{"formula": "CsFe2P5O16", "sg": "Pc", "xc": "r2SCAN+U", "formation energy [eV per atom]": -2.36}